Simulation summary

With r²SCAN+rVV10, we obtain for C₁₆H₁₇AlBrNS [P-1] an E(VB) − E(VB−1) of 0.01 eV.

Calculations on CsAgCdBr4 [P21/m] with r²SCAN+rVV10 yield an E(VB) − E(VB−1) of 0.30 eV.